Q: What does PBEsol give for a two-dimensional (2D) nanosheet of BiSeBr (remark: doubtful)?
A: The electron affinity is 4.9 eV.

Task: estimate the optB88-vdW result for Se substituting for P in a sheet of LiAlP2S6 (1 in 8) (remark: doubtful).
Answer: electron affinity 5.0 eV

Q: What does LDA give for the (100) face of RuPS (P2₁/c, No. 14) (10.7 Å thick)?
A: The electron affinity is 5.0 eV.

Task: estimate the HSE06 result for a film, in (110) orientation, of MgF₂ (thickness ~10 Å, Br replacing the outermost F atoms).
Answer: electron affinity 3.3 eV

Q: What does r²SCAN+D3(BJ) give for a sheet of ZrS2 (R-3m) (2 layers)?
A: The electron affinity is 5.4 eV.

Task: estimate the r²SCAN result for the (100) face of Cd₂HgS₂Te (I4̄m2, No. 119) (6.5 Å thick).
Answer: electron affinity 4.3 eV

Q: What does HLE16 give for a two-dimensional (2D) nanosheet of ZrTiI₄?
A: The electron affinity is 5.3 eV.

Task: estimate the r²SCAN result for the (110) face of In₂NAs (Pmc2₁, No. 26) (13.5 Å thick).
Answer: electron affinity 4.7 eV

Task: estimate the PBEsol result for the (001) surface of Pb2SO4F2 (C2/c) (16.4 Å film).
Answer: electron affinity 2.0 eV

Task: estimate the optB86b-vdW result for the (110) face of Mg₂SeTe (I4̄2d, No. 122) (17.5 Å thick).
Answer: electron affinity 3.6 eV

Task: estimate the PBEsol+D3(BJ) result for the (010) face of KLi₂As (Pmmn, No. 59) (9.9 Å thick).
Answer: electron affinity 2.1 eV

Q: What does HSE06 give for the (110) face of In₆HgTe₄ (P1̄, No. 2) (8.1 Å thick) (remark: doubtful: this k-mesh is coarse for a metal)?
A: The electron affinity is 3.9 eV.

Q: What does rMS-RPBEl give for a film, in (001) orientation, of KNaZnSe₂ (~8 Å thick, indexed on the ordered crystal's axes)?
A: The electron affinity is 2.1 eV.

Task: estimate the r²SCAN result for the (010) face of SrCuCo₂F₈ (Cmmm, No. 65) (10.8 Å thick).
Answer: electron affinity 5.6 eV

Q: What does HLE16 give for the (112̄0) face of Mg₂CdZn₂Se₅ (R3m, No. 160) (8.2 Å thick)?
A: The electron affinity is 4.3 eV.

Task: estimate the LDA result for a sheet of CaHI (P4/nmm) (2 layers).
Answer: electron affinity 3.2 eV